Calculated properties

DFT (PBEsol) gives MgZn<sub>2</sub>WO<sub>6</sub> in R3, no. 146 an elastic Debye temperature of 494.9 K.